Calculated properties

Compound & Symmetry & Method & V/N [Å3/atom] \\
\hline
InSbS2 & P4/mmm, tetragonal & HSE06 & 22.9 \\